Computed values

With r2SCAN, we obtain for ordered SrMn2Si1.5Ge0.5 (space group Amm2, no. 38) a bulk elastic modulus of 66 GPa.
With GAM, we obtain for neutral selenium on the sulfur site (Se(S)) (site 1 of 6) in Cd4Zn3S6Se (space group R3m, no. 160) (42-atom cell, from the pure elements) (remark: doubtful: it includes the strain energy of another functional's geometry) an energy of formation of 0.41 eV.
Calculations on a (11-20)-oriented surface of Pb3Sn2Se5 (space group R-3m, no. 166) (4.3 Å film) with MVS yield an electron affinity χ of 3.24 eV.
Calculations on a sheet of SiAsS (space group P-1) (4 layers) with LDA (remark: doubtful: the cell may not be fully relaxed) yield an electron affinity χ of 4.23 eV.
With PET-OMat-S (machine-learned potential), we obtain for SrRhBi (space group P2_1/m, no. 11) a volume of 30.8 A^3/atom.
With r2SCAN, we obtain for W8Ge2GaSi13 (space group Imm2) (far pair) a shortest Ga···Ga pair distance d_min of 5.292 Å.
Calculations on a gallium-for-germanium substitution (Ga(Ge)) (site 2 of 2) in ordered Hf0.5Zr0.5GeO4 (space group Pm, no. 6) (1 in 8) with PBE0 yield a calculated maximum bandgap in the neighbourhood of the Fermi energy of 3.811 eV and a calculated gap between the highest occupied and lowest unoccupied levels of 0.000 eV.
Calculations on a neutral Ti vacancy in Ti4Pd4Zn (space group I4/mmm) (27-atom cell, from the pure elements) with HSE06 (remark: doubtful: it includes the strain energy of another functional's geometry) yield an energy of formation of 1.86 eV.